DFT results

Calculations on Mo3Ir (#223) with rMS-RPBEl yield a density of states within about 0.4 eV of the Fermi level of 1.080 states/eV per atom.

With DFT-HSE06, we obtain for HfZrNi2Cu2Al2 (#156) (1 + 1 superlattice) a density of states within about 0.4 eV of the Fermi level of 0.364 states/eV per atom.

With DFT-PBEsol, we obtain for PdNiIn2Bi (#156) a density of states within about 0.4 eV of the Fermi level of 0.488 states/eV per atom.

Calculations on CoCuF4 (#65) (1 + 1 superlattice) with v2-sregTM yield a density of states within about 0.4 eV of the Fermi level of 0.326 states/eV per atom, a spin polarisation near the Fermi level of -96.90 % and a largest spin moment on one atom of 2.803 μB.

With AM05, we obtain for YLuNi4Sb2 (#187) (1 + 1 superlattice) a density of states within about 0.4 eV of the Fermi level of 0.628 states/eV per atom.

Calculations on Ir2Co2SiGe (P4mm) (1 + 1 superlattice) with v2-sregTM (remark: doubtful: the cells may be in different spin or electronic states, so their differences needn't come from the stated change) yield a density of states within about 0.4 eV of the Fermi level of 0.861 states/eV per atom.

With DFT-PBEsol, we obtain for Nb2SiB (P63/mmc) a density of states within about 0.4 eV of the Fermi level of 0.430 states/eV per atom.

With DFT-HSE06, we obtain for L12 TiZn3 (Pm-3m) a density of states within about 0.4 eV of the Fermi level of 0.564 states/eV per atom.

With DFT-PBEsol, we obtain for ScCuSi (#194) a density of states within about 0.4 eV of the Fermi level of 0.496 states/eV per atom.

Calculations on Y2AuPb (#11) with AM05 yield a density of states within about 0.4 eV of the Fermi level of 0.803 states/eV per atom.

Calculations on SnTe2 (tin ditelluride) (#164) with rev-vdW-DF2 yield a density of states within about 0.4 eV of the Fermi level of 0.596 states/eV per atom.

Calculations on Zr2V2GeSi (P4mm) with mBEEF yield a density of states within about 0.4 eV of the Fermi level of 0.508 states/eV per atom.

Calculations on TaFe4Zn (F-43m) with mBEEF yield a density of states within about 0.4 eV of the Fermi level of 0.584 states/eV per atom, a spin polarisation near the Fermi level of 1.58 % and a largest spin moment on one atom of 1.959 μB.

With DFT-PBEsol, we obtain for Ni3Pd3Cd2 (#164) (2 + 2 superlattice) a density of states within about 0.4 eV of the Fermi level of 0.989 states/eV per atom, a spin polarisation near the Fermi level of -39.77 % and a largest spin moment on one atom of 0.537 μB.

With DFT-HSE06, we obtain for Yb2PdPtSb2 (#31) (2 + 2 superlattice) a density of states within about 0.4 eV of the Fermi level of 1.138 states/eV per atom.

With BLYP, we obtain for Y10BC (#10) (1 + 1 superlattice) a density of states within about 0.4 eV of the Fermi level of 1.409 states/eV per atom.